Formula & Space group & System & Theory & Remark & Formation energy [eV per atom] \\
\hline
cadmium metastannate (CdSnO3) & R32, no. 155 & - & PBEsol & - & -1.5 \\
W2Ta & Fmmm, no. 69 & - & PET-OMat-S (machine-learned potential) & - & -0.1 \\
TiSiO4 & Pmma & - & LDA & doubtful: it includes the strain energy of another functional's geometry & -3.1 \\
Ti2HgN2 & P4mm, no. 99 & - & AM05 & - & -1.1 \\
As6SSe4Te4 & - & 2D form & LDA & doubtful: it includes the strain energy of another functional's geometry & 0.0 \\
HfTiMo2Si4 & Pm & - & PBEsol & - & -0.6 \\
Pb2ZrSnO6 & P4/mmm, no. 123 & - & PBE & doubtful: it includes the strain energy of another functional's geometry & -1.8 \\
Sc2Ge2Te5 & P-3m1, no. 164 & - & vdW-DF-cx & doubtful: it includes the strain energy of another functional's geometry & -0.7 \\
ScInGaN3 & C2/c, no. 15 & - & r2SCAN & - & -0.7 \\
Hf2SnSiO8 & I-4m2, no. 119 & - & r2SCAN+D3(BJ)-ATM & - & -3.0 \\
GaAl3N4 & P-43m & - & PBE & - & -1.2 \\
Sc2Sb2SeSTe4 & Imm2, no. 44 & - & PET-OMat-S (machine-learned potential) & - & -0.4 \\
W2S3Se & Cm, no. 8 & - & rev-vdW-DF2 & doubtful: it includes the strain energy of another functional's geometry & -0.9 \\
MgGeO2 & P4mm & - & rev-vdW-DF2 & - & -1.8 \\
Ag3In3Sn2 & Pmm2 & - & PBE & - & 0.1 \\
Pb2TiSnO6 & Amm2, no. 38 & - & PBEsol & doubtful: it includes the strain energy of another functional's geometry & -1.9 \\
MgTiSe3 & P4mm, no. 99 & - & SevenNet-l3i5+D3(BJ) (machine-learned potential) & - & -0.8 \\
HfTiVTe6 & P3m1, no. 156 & - & PBE+D3(BJ) & - & -0.6 \\
RuCo & Pm-3m, no. 221 & - & r2SCAN & doubtful: it includes the strain energy of another functional's geometry & 0.3 \\
MgSb2 & Amm2 & - & PET-OMat-S (machine-learned potential) & - & 0.0 \\
Sc4AlN5 & R-3m & - & SevenNet-l3i5+D3(BJ) (machine-learned potential) & - & -1.9 \\
SnGeSiN4 & Pm & - & PET-OMat-S+D3(BJ) (machine-learned potential) & - & -0.3 \\
CoNi2Si6 & I4/mmm, no. 139 & - & PBE & doubtful: it includes the strain energy of another functional's geometry & -0.4 \\
Bi2IBr & Cm & - & PBE+D3 & - & -0.7 \\
Ti2PtNiSi4 & Pm, no. 6 & - & PET-OMat-S (machine-learned potential) & - & -0.5 \\
SbB2N3 & Fmm2 & - & MACE-MPA-0 (machine-learned potential) & doubtful: it includes the strain energy of another functional's geometry & -0.3 \\
RhCo & P-6m2, no. 187 & - & r2SCAN & doubtful: it includes the strain energy of another functional's geometry & 0.0 \\
Cd5SSe2Te2 & R3m, no. 160 & - & PET-OMat-S (machine-learned potential) & - & -0.4 \\
AuCuAs & P4/nmm, no. 129 & - & PBEsol & - & 0.1 \\
BiAs3SeTe5 & Cm, no. 8 & - & LDA & doubtful: it includes the strain energy of another functional's geometry & 0.0 \\
lanthanum niobate (LaNbO4) & P-4m2, no. 115 & - & r2SCAN & - & -3.1 \\
SrGeCl4 & P4/nmm, no. 129 & - & rev-vdW-DF2 & - & -1.7 \\